Simulation summary

Al (Fm3̄m), interstitial P / r²SCAN (remark: a host atom left its site as it relaxed) / relaxation volume V_rel calculated with a supercell of 216 lattice sites: 31.8 Å^3 / shortest defect–Al distance: 2.23 angstrom
a-InGaZnO (In:Ga:Zn = 1:3:2), Ga atom (neighbours O at 1.87, 1.89 and 1.90 Å; H at 1.56 Å; nearest metal Ga at 2.93 Å; 1.56 Å from the defect) at an O vacancy holding two H (charge +2; as one H on metal and a hydroxyl; the missing O was bonded to 1 In, 1 Ga and 2 Zn; nearest metals Ga at 1.7 Å, Zn at 2.1 Å, Zn at 2.3 Å, In at 2.8 Å and Ga at 3.5 Å) / LAK ΔSCF on r2SCAN geometries (remark: not checked against measurements; a learned potential made the glass; without the cell's charged background, about 0.2 eV higher per unit of positive charge) / Ga 2p chemical shift in binding energy, referenced to the average of all Ga sites in the defect-free film: 0.77 eV
amorphous SiO2 with 4.1 OH per nm², reaction [C2H3O2]* + Mo(NtBu)2(NMe2)2 → NMe2* + [C2H3O2]Mo(NtBu)2(NMe2) (Mo(NtBu)2(NMe2)2 = bis(tert-butylimido)bis(dimethylamido)molybdenum) at a full inhibitor layer of acetic acid (bound by AcOH + OH* → C2H3O2* + H2O; 3.4 per nm²), less one molecule per cell,, 1.45 nm² cell / HSE06-D3(BJ)//r2SCAN+rVV10 (remark: not checked against measurements; one patch of a glass that a learned potential made; the separated products may be too high; the slab has a lower form) / reaction energy between isolated reactants and isolated products: 0.05 eV
lanthanum atom replacing tungsten in a free-standing 2H-WSe₂ monolayer / dielectric-dependent range-separated hybrid r2SCAN (remark: such values missed their lab check) / (2−/−) charge transition level above the VBM: 2.05 eV / (2−/−) charge transition level below the CBM: 0.52 eV / (-1/-2) transition level referenced to vacuum: -3.71 eV
aqueous-phase reaction of H₃PO₄ with SiH(OSiH₃)₃ to form Si(OSiH₃)₃(OP(O)(OH)₂) and H₂, undissociated solutes at 1 mol L⁻¹ in pure water, no explicit solvent molecules / r2SCAN-D4/SMD//B3LYP-D4 (remark: checked against only a few measurements) / ΔG of reaction (25 °C): -82.9 kJ mol⁻¹
PCl₃ on a Si(100)-(2×1) slab whose dimers each hold one OH and one H, with all OH on the same side of the row, coverage 0.85 per nm², reacted: split into PCl2 (on Si) and Cl (on Si), 1 P-Cl bond opened / RPBE-D3//r2SCAN+rVV10 (remark: not checked against measurements; other products may be lower) / reactive adsorption energy relative to the gas-phase molecule (negative = exothermic): -0.97 eV
As on Ga's site near the interface of Al2O3 on As-terminated In0.5Ga0.5As(001), 2.2 Å into the In0.5Ga0.5As from interface 2, the lower As-terminated (001) face of In0.5Ga0.5As against Al2O3, at a site bonded to 4 As, Fermi level at the VBM of In0.5Ga0.5As, against grey As and α-Ga / r²SCAN (remark: one site in one model; includes a wider rearrangement of the stack; not checked against measurements) / defect formation energy in charge state +2: 1.31 eV
ZnGaInO₄ (P2/m), interstitial N, Ga and Zn ordered in rows, charge +2, spin 1/2, about Cs symmetry, nucleus: In with 6 O at 2.11 to 2.23 Å, 4.46 Å from the atom with the most spin, mean of 2 alike / DD-PBE0 on HSE06 geometries (remark: the isotropic part lacks core polarization) / isotropic hyperfine coupling constant a_iso for ¹¹⁵In: 4.16 MHz / anisotropic ¹¹⁵In hyperfine interaction constant b (A∥ = a + 2b): 0.50 MHz
6-atom Co cluster on the Rh(111) surface, before reaction with the surface / RPBE (remark: the same calculation in r2SCAN+rVV10 missed its lab check) / energy of the heaped or upright form less the flat-lying form: 0.72 eV
breaking of the Si-N bond of the SiN_x model cluster Si(OH)F₂-NHSiH₃ by the HF/H₃O⁺ pair in water, 3 additional explicit water molecules, 1 M preassociated etchant, associative pathway / PBE0-D3(BJ)/SMD//B3LYP-D4 (remark: this method missed its lab check; in ωB97M-V/SMD it lies below a neighboring minimum, so is no barrier from that side) / ΔG(TS2, 2 H transfers) vs. separated reactants at 25 °C: 18.1 kJ mol⁻¹
wurtzite AlN doped with 33.3% Sc on the cation sites, with the dopants aligned in continuous columns along the c axis, Al₃₂Sc₁₆N₄₈ supercell, cell shape and volume relaxed to zero stress / r2SCAN+rVV10 / ECN(Al): 4.0 / average length of bonds to Al: 1.903 angstrom / ECN(Sc): 4.0 / average length of bonds to Sc: 2.077 angstrom / ECN(N): 3.8 / average length of bonds to N: 1.944 angstrom
gas-phase dissociative electron attachment e⁻ + ZnH(SMe) → ZnH⁻ + SMe / B2GP-PLYP-D3(BJ)//ωB97X-D3(BJ) (remark: not checked against measurements) / thermochemical threshold E_th(0 K): 2.60 eV
In (I4/mmm), (110) cleavage, body-centred tetragonal structure, cut between atomic planes 2.28 Å apart / r²SCAN (remark: in r2SCAN the structure is unstable, or nearly so, even before it's strained) / surface broken bond density D_b: 34.8 per nm² / P-wave modulus perpendicular to the plane: 52 GPa
the gas-phase dissociation GeO(OH)2 → GeO(OH) + OH / CCSD(T)//ωB97X-D3(BJ) (remark: not checked against measurements) / bond dissociation energy (BDE) at 0 K: 4.03 eV
monoclinic HfO2 (P21/c), interstitial B, net spin 1 μB at charge +2 and 0 μB at charge +1, in a metastable form at charge +1 / HSE06 (remark: one charge is never the lowest (negative U); the host also self-traps holes; such energies were too low in their lab check) / vertical emission energy for radiative capture of a hole by the defect in charge state +1: 2.10 eV / E_abs for hole photoemission to the valence band from q = +2 (vertical): 5.05 eV
wurtzite GaN alloyed with Gd at 16.7% of the cation sites, σ = 0, Ga₄₀Gd₈N₄₈ SQS (one configuration), homogeneous P reversal, wurtzite → h-BN-like → inverted wurtzite / r²SCAN (remark: not checked against measurements) / activation barrier for ferroelectric switching: 380.7 meV per formula unit / total energy change on polarization reversal with the dopant configuration frozen: 4.2 meV per formula unit